formula  space group  case  theory  remark  result
LaYRhPd  Amm2  -  PBEsol  -  mean density of states in a window of roughly ±0.2 eV centred on EF 0.608 states/eV per atom; Fermi velocity averaged over the Fermi surface 4.356 10⁵ m/s; Hill-averaged shear modulus GH 26.15 GPa; modulus of elasticity (Hill average) 71.47 GPa; direction-averaged Drude plasma frequency 4.031 eV; product of resistivity and electron mean free path, averaged over directions 14.83 10⁻¹⁶ Ω m²
MoPt3  P4/mmm  -  optB88-vdW  -  mean density of states in a window of roughly ±0.2 eV centred on EF 0.711 states/eV per atom; Fermi velocity averaged over the Fermi surface 5.845 10⁵ m/s
Ru2RhCo  P2/m, #10  cell parameters taken from Ru2RhPt  r2SCAN  -  mean density of states in a window of roughly ±0.2 eV centred on EF 1.135 states/eV per atom; Fermi velocity averaged over the Fermi surface 3.793 10⁵ m/s; spin polarization near EF -6.73 %; highest spin moment of any atom 2.252 μ_B; direction-averaged Drude plasma frequency 6.871 eV; product of resistivity and electron mean free path, averaged over directions 5.746 10⁻¹⁶ Ω m²
CuAl6  C2/m, #12  -  r2SCAN+SOC  -  mean density of states in a window of roughly ±0.2 eV centred on EF 0.353 states/eV per atom
Ga2AlN2As  Imm2, #44  -  HSE06  -  mean density of states in a window of roughly ±0.2 eV centred on EF 0.013 states/eV per atom
CoAlGe  P4/nmm, #129  under biaxial strain of -1% in the (110) plane  r2SCAN+SOC  -  mean density of states in a window of roughly ±0.2 eV centred on EF 0.323 states/eV per atom; highest spin moment of any atom 0.647 μ_B; magnitude of the largest atomic orbital magnetic moment 0.024 μ_B
WReTe4  R3m, #160  -  r2SCAN+rVV10  -  mean density of states in a window of roughly ±0.2 eV centred on EF 0.464 states/eV per atom
Ag2Cu3Ge  R-3m, #166  -  SG4  -  mean density of states in a window of roughly ±0.2 eV centred on EF 0.313 states/eV per atom
TaV3CN  Cm  -  optB88-vdW  doubtful: the cells may differ in a second way, such as a distortion that only some of them made, so their differences needn't come from the stated change  mean density of states in a window of roughly ±0.2 eV centred on EF 0.561 states/eV per atom
La2AsSe  Pmmn, #59  -  r2SCAN  -  mean density of states in a window of roughly ±0.2 eV centred on EF 0.370 states/eV per atom; Hill-averaged shear modulus GH 41.19 GPa; modulus of elasticity (Hill average) 103.5 GPa; Voigt-Reuss-Hill Poisson ratio ν_VRH 0.257; longitudinal wave speed cL in a polycrystal 4.518 km/s; polycrystalline transverse sound velocity 2.586 km/s
Ti5Fe  P4/mmm, #123  -  r2SCAN  -  mean density of states in a window of roughly ±0.2 eV centred on EF 1.115 states/eV per atom
Ir2Pt  Immm, #71  cell parameters taken from Ir2Ni  PBEsol  -  mean density of states in a window of roughly ±0.2 eV centred on EF 0.968 states/eV per atom; Fermi velocity averaged over the Fermi surface 5.619 10⁵ m/s; direction-averaged Drude plasma frequency 9.259 eV; product of resistivity and electron mean free path, averaged over directions 4.088 10⁻¹⁶ Ω m²
Ba2Sb  Fm-3m, #225  -  rSCAN  -  mean density of states in a window of roughly ±0.2 eV centred on EF 0.712 states/eV per atom; Fermi velocity averaged over the Fermi surface 3.734 10⁵ m/s
Nb4CuAl  I422, #97  -  AM05  -  mean density of states in a window of roughly ±0.2 eV centred on EF 0.884 states/eV per atom
TiPt4Al3  P4/mmm, #123  cell parameters taken from TiRh4Al3  N12  -  mean density of states in a window of roughly ±0.2 eV centred on EF 0.561 states/eV per atom
TaNbC2  R3m  -  HSE06  -  mean density of states in a window of roughly ±0.2 eV centred on EF 0.049 states/eV per atom
SrFeCoSi2  I-4m2, #119  -  r2SCAN  -  mean density of states in a window of roughly ±0.2 eV centred on EF 0.572 states/eV per atom
ZrZnInAl  Pmmm  -  WC  -  mean density of states in a window of roughly ±0.2 eV centred on EF 0.268 states/eV per atom; Fermi velocity averaged over the Fermi surface 7.874 10⁵ m/s
BaAu2Zn2  I4/mmm, #139  -  HSE06  -  mean density of states in a window of roughly ±0.2 eV centred on EF 0.403 states/eV per atom
Hf2S3Te  P3m1, #156  -  rVV10  -  mean density of states in a window of roughly ±0.2 eV centred on EF 0.254 states/eV per atom; Hill-averaged shear modulus GH 21.95 GPa; modulus of elasticity (Hill average) 54.66 GPa; c11 111.1 GPa; c12 22.93 GPa; c13 11.92 GPa
Ag3InAl6  P-3m1, #164  -  optB86b-vdW  doubtful  mean density of states in a window of roughly ±0.2 eV centred on EF 0.340 states/eV per atom
IrRh  P4/mmm, #123  -  r2SCAN  -  mean density of states in a window of roughly ±0.2 eV centred on EF 1.064 states/eV per atom; Fermi velocity averaged over the Fermi surface 6.157 10⁵ m/s; direction-averaged Drude plasma frequency 9.928 eV; free-carrier plasma energy in the ab plane 10.01 eV; unscreened plasma frequency along c 9.772 eV; product of resistivity and electron mean free path, averaged over directions 3.705 10⁻¹⁶ Ω m²
Zr2TaSiC4  P3m1  +1.5% biaxial strain in the (11-20) plane  AM05  -  mean density of states in a window of roughly ±0.2 eV centred on EF 0.404 states/eV per atom
Lu3Ag2Al  P-3m1, #164  cell parameters taken from Y3Ag2Al  LDA  -  mean density of states in a window of roughly ±0.2 eV centred on EF 0.723 states/eV per atom